Computed values

When a neutral vacant Sc site (Vac(Sc)) (site 2 of 2) in GaInZn2Sc2O8 (space group Cm, #8) (28-atom supercell, referenced to the pure elements) is calculated with PW91 (remark: doubtful: it includes the strain energy of another functional's geometry), the E_form is 11.9 eV.
When neutral antisite Te on the Se sublattice (Te(Se)) (site 3 of 3) in Ga2In2Se3Te (space group R3m, #160) (32-atom supercell, referenced to the pure elements) is calculated with r2SCAN+rVV10, the E_form is 0.4 eV.
When a neutral vacant Si site (Vac(Si)) (site 3 of 4) in Ge3Si5 (space group Amm2, #38) (in-plane biaxial strain of +1%, (100) orientation (pseudocubic {110}), 32-atom simulation cell, Ge-rich growth conditions) is calculated with DFT-LDA (remark: doubtful: it includes the strain energy of another functional's geometry), the E_form is 3.4 eV.
When a neutral Li interstitial in NiO (space group R-3m) (28-atom cell, O-rich) is calculated with DFT (PBE), the E_form is 1.5 eV.
We ran DFT-LDA on a neutral Si vacancy (next to 3 C and 1 Si) in SnSi4C (space group P3m1) (under -1.6% of biaxial strain in the (0001) plane (on the ordered crystal's own axes), 24-atom cell, from the pure elements) (remark: doubtful: it includes the strain energy of another functional's geometry) and found that its E_form is -0.5 eV.
We ran PET-MAD-S 1.6 (machine-learned potential) on a neutral vacant Ta site (Vac(Ta)) in HfTaC2 (hafnium tantalum carbide) (space group R-3m, #166) (32-atom supercell, referenced to the pure elements) and found that its E_form is 5.9 eV.
When a neutral vacant Si site (Vac(Si)) (next to 4 C) in Sn2Si3C4Ge (space group P3m1, #156) (40-atom supercell, referenced to the pure elements) is calculated with r2SCAN meta-GGA, the E_form is 4.4 eV.
When a neutral P-on-As antisite in Al6P5As (space group P-4m2) (48-atom cell, from the pure elements) is calculated with PET-OMAD-S (machine-learned potential), the E_form is -0.3 eV.
When a neutral S-on-Te antisite in Si2TeS3 (space group C2) (36-atom cell, from the pure elements) is calculated with PET-OMAD-S+D3(BJ) (machine-learned potential) (remark: doubtful: it relaxed to a cell whose proportions differ from the given one's by over 8%), the E_form is -1.3 eV.
We ran WC on a neutral vacant O site (Vac(O)) (next to 3 Sc and 1 Zn) in ScZnAlO4 (scandium zinc aluminum oxide) (space group R3m, #160) ((0001) biaxial strain ε = -3% (indexed on the ordered crystal's axes), 28 atoms per cell, elemental reference states) (remark: doubtful: it includes the strain energy of another functional's geometry) and found that its E_form is 5.9 eV.
When a neutral Bi interstitial in Sc2BiFeO6 (space group R3) (40-atom cell, from the pure elements) is calculated with DFT (PBE) (remark: doubtful), the E_form is 3.8 eV.
When neutral antisite Ge on the Si sublattice (Ge(Si)) (site 3 of 4) in GeSi2N4 (space group Pm, #6) (28-atom supercell, referenced to the pure elements) is calculated with WC (remark: doubtful: it includes the strain energy of another functional's geometry), the E_form is 2.4 eV.